First-principles data

Task: estimate the r2SCAN meta-GGA result for Ba2HfPbO6 [P4/mmm] (+1.2% uniaxial deformation along [001]) (remark: doubtful).
Answer: directionally averaged hole effective mass (harmonic mean) 0.578 mₑ

Q: What does DFT (PBEsol) give for a two-dimensional structure of ZrSn2PtSe8?
A: The ionisation energy is 5.71 eV.

Q: What does r2SCAN meta-GGA give for CuAu-ordered Ga2SbAs?
A: The elastic stiffness constant C33 is 113.7 GPa, the elastic stiffness constant C44 is 48.71 GPa, the Hill-averaged Poisson ratio is 0.234, the HV (empirical estimate) is 6.209 GPa, the longitudinal acoustic velocity (polycrystalline average) is 4.672 km s⁻¹ and the transverse acoustic velocity vT in polycrystalline form is 2.754 km s⁻¹.

Q: What does DFT (PBE) give for TaNb2CN2 [C2/m] (at a pressure of 8 GPa)?
A: The cell length a is 16.26 Å, the b is 3.109 Å, the length of lattice vector c is 5.375 Å, the calculated density is 10.53 g cm⁻³ and the nearest-neighbor distance averaged over all atoms is 2.190 Å.

Experiment gives unstrained SiO2 (amorphous, fused silica) a band gap of 9.0 eV (298 K).
Task: estimate the PBE+D2 result for orthorhombic tridymite (SiO2) [C2221] (+1.2% uniaxial strain along [100]).
Answer: theoretical VBM–CBM gap 5.48 eV

Task: estimate the r2SCAN meta-GGA result for Ag2VNbO6 [Fm-3m].
Answer: theoretical Eg (direct) 0.608 eV

Measurements on unstrained SiC (cubic, F-43m) find a smallest direct gap of 6.0 eV (300 K).
Task: estimate the r2SCAN meta-GGA result for 15R-SiC (+0.5% isotropic strain within the (0001) plane).
Answer: theoretical Eg (direct) 3.675 eV

Experiment gives unstrained GaP (zincblende, F-43m) a band gap of 2.25 eV (indirect).
Task: estimate the GW (G₀W₀@PBE) result for cubic GaP (+1% uniaxial deformation along [110]).
Answer: theoretical VBM–CBM gap 2.00 eV

Q: What does DFT (PBE) give for BaNi9Sb5 [P6_3/mmc]?
A: The largest on-site spin moment is 0.000 μB.

Task: estimate the DFT (PBEsol) result for AuCu3-type YIn3 [Pm-3m].
Answer: incompressibility 63 GPa

Task: estimate the SevenNet-l3i5 (machine-learned potential) result for Ga3LuO6 [R3].
Answer: formation energy -2.25 eV per atom

Q: What does DFT (PBE) give for AuAg9InGe [Pm]?
A: The D(E) averaged from about 0.4 eV below to about 0.4 eV above EF is 0.297 states/eV per atom.